First-principles data

## HfSn (space group P213), (110) surface
DFT-r2SCAN results
surface energy σ: 1.17 J m-2

## YGaTeO6 (space group P-31c)
DFT-HSE06 results
calculated smallest direct band-gap energy Eg,dir: 5.38 eV
calculated energy gap including spin-orbit interaction: 5.33 eV

## AgAsTeO6 (space group P312)
DFT-r2SCAN results
crystal density: 5.82 g/cm^3
energy relative to competing phases: -26 meV atom⁻¹
cohesive energy per atom: 3.77 eV/atom

## ordered Cd0.75Zn0.25S (310) (space group P-43m)
DFT-r2SCAN results
remark: perhaps lowered by a distortion
surface energy σ: 0.65 J m-2

## AuAl31 (space group Pm-3m), (100) surface
DFT-r2SCAN results
surface energy σ: 1.06 J m-2

## rock-salt manganese(II) oxide (space group Fm-3m)
r2SCAN+U+rVV10 results
maximum atomic magnetic moment μ_max: 4.24 μ_B
saturation magnetization: 0.00 T
energy gain of the FM state over the most stable alternative spin configuration: -75.4 meV per magnetic atom
observed: ordered moment 4.79 μB (for Mn)

## beta-silicon nitride (11-20)
DFT-r2SCAN results
electron affinity at the semilocal level: 1.06 eV
depth of the valence band maximum below the vacuum level in semilocal DFT: 6.05 eV
observed: Si3N4 (amorphous): electron affinity 2.1 eV

## Cu7Au5 (113) (space group P4/mmm)
DFT-r2SCAN results
surface energy σ: 1.17 J m-2